Simulation summary

Crystal & Space group & Functional & Result \\
\hline
InNiMg4 & Immm & DFT-r2SCAN & Bader partial charge averaged over Mg sites 1.42 e; Bader partial charge averaged over Ni sites -2.90 e; Bader partial charge averaged over In sites -2.78 e \\
Sn4AuPd2 & R-3m & DFT-r2SCAN & Bader partial charge averaged over Pd sites -0.72 e; Bader partial charge averaged over Au sites -0.74 e; Bader partial charge averaged over Sn sites 0.54 e \\